barium strontium titanium oxide (BaSrTi2O6) (P4mm) | SevenNet-0 (machine-learned potential) | volume per atom 13 Å³ per atom